compound & space group & method & result \\
\hline
NiBi & Cmcm, #63 & r2SCAN & resistivity times mean free path along worst axis 11.7 ×10⁻¹⁶ Ω m² \\
Sr6AgN & C2/m & r²SCAN+rVV10 & resistivity times mean free path along worst axis 75.7 ×10⁻¹⁶ Ω m²; spin polarisation of current -7 % \\
Ba3Sr3Ag2Au & P-62m & r2SCAN & resistivity times mean free path along worst axis 40.4 ×10⁻¹⁶ Ω m²; spin polarisation of current -18 % \\
Mg7Ga4 & P-6m2, #187 & r2SCAN & resistivity times mean free path along worst axis 24.8 ×10⁻¹⁶ Ω m² \\
TbNi2B2 & C2/c & r2SCAN & resistivity times mean free path along worst axis 24.6 ×10⁻¹⁶ Ω m² \\
Yb3Pd & Pnma, #62 & r2SCAN & resistivity times mean free path along worst axis 49.8 ×10⁻¹⁶ Ω m² \\
Ba2AuAl4Ge3 & P-4m2, #115 & r2SCAN & resistivity times mean free path along worst axis 108 ×10⁻¹⁶ Ω m² \\
BaSrPd2As4 & Amm2, #38 & r2SCAN & resistivity times mean free path along worst axis 57.2 ×10⁻¹⁶ Ω m² \\
La2GaAl & P4/mmm, #123 & r2SCAN & resistivity times mean free path along worst axis 30.5 ×10⁻¹⁶ Ω m² \\
LaTl2Sn & P4/mmm & r2SCAN & resistivity times mean free path along worst axis 12.8 ×10⁻¹⁶ Ω m² \\
CaFeZnP & P4/nmm, #129 & r2SCAN & resistivity times mean free path along worst axis 43.9 ×10⁻¹⁶ Ω m² \\
AgBiAuTe3 & P21/m, #11 & r²SCAN+rVV10 & resistivity times mean free path along worst axis 34.6 ×10⁻¹⁶ Ω m² \\
BaCu5Ga7 & Imm2, #44 & r2SCAN & resistivity times mean free path along worst axis 17.4 ×10⁻¹⁶ Ω m² \\
SrAl(PO4)2 & P-3m1, #164 & r2SCAN & resistivity times mean free path along worst axis 55.9 ×10⁻¹⁶ Ω m²; spin polarisation of current -97 % \\
Sc4ZrIn & Pmmm, #47 & r2SCAN & resistivity times mean free path along worst axis 29.3 ×10⁻¹⁶ Ω m²; spin polarisation of current -10 % \\
Sc6PS4 & Cmcm & r2SCAN & resistivity times mean free path along worst axis 29.4 ×10⁻¹⁶ Ω m² \\
Ti2Sb & P4/nmm & r2SCAN & resistivity times mean free path along worst axis 176 ×10⁻¹⁶ Ω m² \\
LaCoSn5 & P4/mmm, #123 & r2SCAN & resistivity times mean free path along worst axis 31.8 ×10⁻¹⁶ Ω m² \\
CaMg14Al & Amm2, #38 & r2SCAN & resistivity times mean free path along worst axis 18.9 ×10⁻¹⁶ Ω m² \\
YRh2P & Cmcm, #63 & r2SCAN & resistivity times mean free path along worst axis 31.6 ×10⁻¹⁶ Ω m² \\
Y4Rh5In & P4/mmm, #123 & r2SCAN & resistivity times mean free path along worst axis 24.7 ×10⁻¹⁶ Ω m² \\
La2CoAgGa & P21/m, #11 & r2SCAN & resistivity times mean free path along worst axis 35.8 ×10⁻¹⁶ Ω m²; spin polarisation of current 11 % \\
Mn5Ru & C2/m & r2SCAN & resistivity times mean free path along worst axis 19.1 ×10⁻¹⁶ Ω m² \\
Sr8PtIn2 & C2/m, #12 & r2SCAN & resistivity times mean free path along worst axis 56.1 ×10⁻¹⁶ Ω m²; spin polarisation of current 7 % \\
Nd2Zn5Pb & Cmcm, #63 & r2SCAN & resistivity times mean free path along worst axis 67.8 ×10⁻¹⁶ Ω m² \\
Ti2MoAl2 & C2/m, #12 & r2SCAN & resistivity times mean free path along worst axis 19.9 ×10⁻¹⁶ Ω m² \\
Mg13Au2 & P-1, #2 & r2SCAN & resistivity times mean free path along worst axis 18.1 ×10⁻¹⁶ Ω m² \\
La2Co4GaAl & P-3m1 & r2SCAN & resistivity times mean free path along worst axis 20.0 ×10⁻¹⁶ Ω m²; spin polarisation of current 28 % \\
MgIn2Ga6 & P6/mmm, #191 & r2SCAN & resistivity times mean free path along worst axis 8.79 ×10⁻¹⁶ Ω m² \\
CaPt2Sn2 & P21/m & r2SCAN & resistivity times mean free path along worst axis 36.8 ×10⁻¹⁶ Ω m² \\
AcRuPN & P4/nmm, #129 & r2SCAN & resistivity times mean free path along worst axis 24.7 ×10⁻¹⁶ Ω m² \\
Ti4RhC2Se & P-6m2, #187 & r2SCAN & resistivity times mean free path along worst axis 50.8 ×10⁻¹⁶ Ω m² \\